Calculated properties

1. film of crystalline V₃AlN₄ on a-Al₂O₃, with 4.5 O/nm² at the interface: r2SCAN (remark: a learned potential made the glass; this method failed its lab check) effective workfunction Φ_eff 5.576 eV
2. film of crystalline Hf₃NbC₄ on a-Al₂O₃, with 7 O/nm² at the interface: r2SCAN (remark: a learned potential made the glass; this method failed its lab check) effective workfunction Φ_eff 4.138 eV
3. crystalline Mo3AlN4 on amorphous ZrO2: r2SCAN (remark: a learned potential made the glass; this method failed its lab check) effective workfunction Φ_eff 3.631 eV
4. film of crystalline AlTc on a-Al₂O₃, with 7 O/nm² at the interface: r2SCAN (remark: a learned potential made the glass; this method failed its lab check) effective workfunction Φ_eff 4.613 eV